the NbOI$_2$ monolayer (NbOI$_2$ structure type) (+4% uniaxial strain along the halogen-bridged axis, other axis clamped, relaxed from a polar start) was studied in r2SCAN (remark: the same calculation in r2SCAN+rVV10 missed its lab check), where its ferroelectric displacement of the metal cations along the M–O chain axis equals 0.131 Å.
a single layer of NbOI2-type ZrOI2 (structure relaxed starting from a polar configuration) was studied in r2SCAN (remark: the same calculation in r2SCAN+rVV10 missed its lab check; it has no polar well), where its ferroelectric displacement of the metal cations along the M–O chain axis equals 0.000 Å.
2D NbOClBr (NbOI$_2$ prototype), Cl top / Br bottom (structure relaxed starting from a polar configuration) was studied in PBEsol (remark: the same calculation in r2SCAN+rVV10 missed its lab check), where its ferroelectric displacement of the metal cations along the M–O chain axis equals 0.108 Å.
Within PBEsol, an NbOI2-type monolayer of TiOBr2 (relaxed from a polar start) (remark: the same calculation in r2SCAN+rVV10 missed its lab check) is found to have a ferroelectric displacement of the metal cations along the M–O chain axis of 0.173 Å.